Calculated properties

compound & symmetry & case & lab value & functional & remark & result \\
\hline
Ag-Al compound AgAl & I4$_1$/amd & - & - & PET-OMAD-S (machine-learned potential) & - & elastic constant C44 13.53 GPa; Poisson's ratio (Hill average) 0.403; longitudinal speed of sound in a polycrystal 4.261 km/s; transverse speed of sound in a polycrystal 1.715 km/s; elastic Debye temperature 228.9 K \\
AlB$_3$N$_4$ & P-4m2 & -1.5% biaxial strain in the (100) plane & - & GFN1-xTB (tight binding) & - & energy relative to the unstrained cell 7.121 meV/atom; mean in-plane stress, positive in tension -10.82 GPa \\
AgCuIn2 & P3m1 & - & - & GGA-PBEsol & without LO-TO splitting & top optical phonon 196 cm-1 \\
Al3Pt & Pm-3n & - & - & EAM (force field) & - & volume 15.9 Å³/atom \\
Sc-Au-Sn compound ScAuSn & P6$_3$/mmc & - & - & r2SCAN meta-GGA & - & energy of formation -0.62 eV/atom \\
2H-MoSSe & P63mc & - & - & rev-vdW-DF2 & - & lattice constant a 3.234 Å; lattice constant c 12.64 Å; density 6.004 g/cm³; mean distance to the nearest neighbour 2.455 Å; shortest distance from Se to its first shell of neighbours 2.535 Å; longest distance from Se to its first shell of neighbours 2.535 Å \\
ZnSe & Fm-3m & - & - & LAK & - & density of states within about 0.2 eV of the Fermi level 0.132 states/eV per atom; energy relative to the wurtzite structure 420.3 meV/atom \\
ScPb$_3$S$_4$ (scandium lead sulfide) & Pm-3m & - & - & vdW-DF-cx & doubtful & density of states within about 0.4 eV of the Fermi level 0.471 states/eV per atom \\
B2 TiOs & Pm-3m & - & - & r2SCAN meta-GGA & - & density of states within about 0.2 eV of the Fermi level 0.185 states/eV per atom; Drude plasma energy (mean over directions) 4.197 eV; resistivity times mean free path, ρλ (mean over directions) 21.96 10⁻¹⁶ Ω m² \\
TaSiC$_2$ & P3m1 & - & - & r2SCAN meta-GGA & without LO-TO splitting & top optical phonon 741 cm-1 \\
MgZnO2 & R-3m & +1.5% biaxial strain in the (0001) plane & - & PET-MAD-S 1.6 (machine-learned potential) & - & volume 9.7 Å³/atom \\
wurtzite AlN & - & - & bulk modulus = 207.9 GPa (hexagonal) & GGA-PBEsol & - & bulk modulus 202 GPa \\